reaction Ru(acac)3(g) + 3/2 H2(g) → Ru(s) + 6 C2H4(g) + 3 CO2(g), acac: acetylacetonate
functional: r2SCAN+rVV10//rev-vdW-DF2
remark: this method missed its lab check, putting depositions too far uphill
ΔEel for the reaction: 3.75 eV
ΔG_rxn (200 °C, each gas at 1 bar): -1.52 eV
ΔG_rxn (300 °C, each gas at 1 bar): -2.56 eV
ΔG_rxn (400 °C, each gas at 1 bar): -3.57 eV

reaction 2/3 Al(CH3)3(g) + MoO2Cl2(g) → Mo(s) + 2/3 AlCl3(g) + 2 CO(g) + 3 H2(g)
functional: r2SCAN+rVV10//rev-vdW-DF2
remark: this method missed its lab check, putting depositions too far uphill
ΔEel for the reaction: 2.93 eV
ΔG_rxn (200 °C, each gas at 1 bar): 0.07 eV
ΔG_rxn (300 °C, each gas at 1 bar): -0.40 eV
ΔG_rxn (400 °C, each gas at 1 bar): -0.88 eV